Calculated properties

Na3CaNiGe [P4/nmm] | r2SCAN, for the best-conducting or the mean polarisation | lowest plasmon energy (best-conducting or mean polarization) 4.83 eV
potassium hexafluorobismuthate (KBiF6) [Ia-3] | r2SCAN+rVV10 (remark: without LO-TO splitting) | highest phonon wavenumber at q = 0 (without LO–TO splitting) 568 cm^-1
MgZnSi [F-43m] | HSE | calculated energy band gap 0.00 eV
BaCrSe2 [Cmcm] | r²SCAN | maximum eigenvalue of the hole effective-mass tensor 5.66 m₀ | energy separation to the next band at the valence band maximum 0.06 eV | smallest splitting between the lowest and next conduction bands near the conduction band minimum 0.23 eV | closest approach in energy of the top valence band to the next lower band around the VBM 0.00 eV
TlSbO3 [P-31c] | HSE | calculated energy band gap 3.53 eV
NaYCl4 [P-1] | r2SCAN+rVV10 | net spin moment 0.00 μB per atom
NaLi2 [Fd-3m] | GGA-PBE | ΔHf 0.04 eV/atom
Ti2CN [P4/mmm] | r²SCAN | theoretical density 5.14 g/cm³ | formation energy with respect to competing phases 0 meV atom⁻¹ | Fermi-level density of states 0.31 per eV per atom